Simulation summary

With ωB97M-V/SMD//B3LYP-D4, we obtain for the second transition state in the aqueous cleavage of the Hf-N bond of Hf(NH2)3-NHHf(NH2)3 (a cluster model of a nitrogen-rich nitride of Hf) by HF2⁻ (3 further explicit waters, etchant at 1 mol/L, a path on which the metal first binds the new group; at this point: H transfer) a bond order (Wiberg) of the Hf–N linkage to the departing fragment of 0.51, an IAO-derived charge of the hafnium center of 1.59 e and a q_IAO(leaving N) of -0.99 e.
Calculations on the first intermediate in the aqueous cleavage of the Hf-N bond of Hf(NH2)3-NHHf(NH2)3 (a cluster model of a nitrogen-rich nitride of Hf) by H2O2 (keeping its O-O bond) (3 further explicit waters, etchant at 1 mol/L, a path on which the metal first binds the new group; at this point: with the bond whole and a new group other than water on the metal) with ωB97M-V/SMD//B3LYP-D4 yield a bond order (Wiberg) of the Hf–N linkage to the departing fragment of 0.51.
With ωB97M-V/SMD//B3LYP-D4, we obtain for the second transition state in the aqueous cleavage of the Hf-N bond of HfF3-NH2 (a cluster model of the oxidised surface of a nitride of Hf) by H3PO4 (3 further explicit waters, etchant at 1 mol/L, a path on which the metal first binds the new group; at this point: Hf-N breaks) a bond order (Wiberg) of the Hf–N linkage to the departing fragment of 0.12, an IAO-derived charge of the hafnium center of 1.86 e and a q_IAO(leaving N) of -0.84 e.